First-principles data

rVV10 run on C₁₆H₁₆N₂S₄ (P1̄) finished: volume = 10.6 Å³ per atom
r²SCAN run on Zr₂TiAg₃ (P4/mmm) finished: density of states within about 0.2 eV of the Fermi level = 0.882 states/eV per atom, spin polarisation near the Fermi level = 2.62 %, largest spin moment on one atom = 0.988 μB
HSE run on MoMnIr₆ (P6̄m2) (remark: not the ground state) finished: calculated band gap = 0.00 eV
MACE-MPA-0 (machine-learned potential) run on CsPuCO₅ (P6₃/mmc) finished: lowest optical phonon at the zone centre (negative if imaginary) = 34.76 cm⁻¹
OFR2 run on Sc₂Pb (P4/nmm) finished: volume = 23.9 Å³ per atom
LDA run on SbGaSeTe₂ (R3m) finished: formation energy = -0.20 eV per atom
rVV10 run on PbGe₅Se₈ (C2/m), in the Sn₅PbSe₈ lattice finished: density of states within about 0.4 eV of the Fermi level = 0.562 states/eV per atom
r²SCAN run on rock salt yttrium(II) oxide finished: bulk modulus = 156 GPa
HSE run on Ga5Al2Sb7 (I-4m2), +2.4% uniaxial strain along [001], other dimensions held finished: mean distance to the nearest neighbour = 2.682 Å, shortest distance from Sb to its first shell of neighbours = 2.679 Å, longest distance from Sb to its first shell of neighbours = 2.689 Å
optB88-vdW run on YInOSe₂ (P4/nmm) finished: volume = 21.8 Å³ per atom
HSE run on YAlPAs (Cm) finished: calculated smallest direct gap = 0.730 eV, median energy of the optical transitions = 4.029 eV
PBEsol+D3 run on rubidium dibromoiodate (R3̄m) finished: formation energy = -1.41 eV per atom
r²SCAN run on ordered MgGa₀.₅Al₁.₅O₄ (R3m), (101̄0) biaxial strain, ε = -1.2% finished: volume = 9.4 Å³ per atom
OFR2 run on MgPd2Ag (Fm-3m) finished: volume = 15.5 Å³ per atom
SCAN run on CaCdOS (P6₃mc), uniaxial strain ε = +1.5% along [0001] finished: mean electron effective mass = 0.29 electron masses
GGA-PBEsol run on Sr₂ZrPdO₆ (P4/mmm), P4/mmm configuration, 67% heteroatomic pairs finished: volume = 13.1 Å³ per atom
rSCAN run on SrMg6Al2 (P4/mmm) finished: calculated band gap = 0.00 eV
HSE run on VCu₃ (Pm3̄m) (remark: doubtful) finished: longitudinal speed of sound in a polycrystal = 4.798 km/s, transverse speed of sound in a polycrystal = 2.455 km/s, elastic Debye temperature = 345.7 K
GGA-PBEsol run on LaSc₂O₄ (Cmcm) finished: lowest optical phonon at the zone centre (negative if imaginary) = 97.98 cm⁻¹
rev-vdW-DF2 run on elemental nitrogen (P6₃/mmc), pressurized to 1 GPa finished: volume = 18.0 Å³ per atom
r²SCAN run on BaAl2O4 (P6322) finished: mean electron effective mass = 0.46 electron masses
HSE run on ScAg5As (P4/mmm), +2% biaxial strain in the (001) plane, other dimensions held finished: density of states within about 0.2 eV of the Fermi level = 0.360 states/eV per atom, energy relative to the unstrained cell = 7.540 meV/atom, mean in-plane stress, positive in tension = 2.938 GPa
HSE run on Sc₄N₂Se₃ (C2/m) finished: calculated smallest direct gap = 2.381 eV
GGA-PBEsol run on Ca2In (P-62m) (remark: doubtful) finished: density of states within about 0.2 eV of the Fermi level = 0.592 states/eV per atom